TmRbO2 (No. 166), Zr_Tm defect
functional: r²SCAN with HSE06 band edges
remark: further charges may be stable
N_unpaired (excluding 4f, q = +1): 0.00
N_unpaired (excluding 4f, q = 0): 1

Mo4Nd2TlLiO16 (No. 15), V_Nd defect
functional: r²SCAN with HSE06 band edges
remark: further charges may be stable
N_unpaired (excluding 4f, q = -2): 1
N_unpaired (excluding 4f, q = -3): 0.00

PrCsS2 (No. 166), Zr_Pr defect
functional: r²SCAN+rVV10 with HSE06 band edges
remark: further charges may be stable
N_unpaired (excluding 4f, q = +1): 0.00
N_unpaired (excluding 4f, q = 0): 1

ordered Ga0.5Al0.5F3 (No. 148), Pm_Ga defect
functional: r²SCAN with HSE06 band edges
N_unpaired (excluding 4f, q = +1): 1
N_unpaired (excluding 4f, q = 0): 0.00
N_unpaired (excluding 4f, q = -2): 0.00

Ag2ErTbSe4 (No. 35), Zr_Tb defect
functional: r²SCAN with HSE06 band edges
remark: further charges may be stable
N_unpaired (excluding 4f, q = +1): 0.00
N_unpaired (excluding 4f, q = 0): 1

rutile hafnium oxide, Tm_Hf defect
functional: r²SCAN with HSE06 band edges
remark: further charges may be stable
N_unpaired (excluding 4f, q = 0): 1
N_unpaired (excluding 4f, q = -1): 0.00

neodymium hydroxysulfate (No. 14), Zr_Nd defect
functional: r²SCAN with HSE06 band edges
N_unpaired (excluding 4f, q = +1): 0.00
N_unpaired (excluding 4f, q = 0): 1
N_unpaired (excluding 4f, q = -1): 0.00

α-Bi2O5Se (No. 39), Er_Bi defect, crystallographic site 8d, x/a = 0.11, y/b = 0.09, z/c = 0.47
functional: r²SCAN+rVV10 with HSE06 band edges
N_unpaired (excluding 4f, q = +3): 1
N_unpaired (excluding 4f, q = +2): 0.00
N_unpaired (excluding 4f, q = 0): 0.00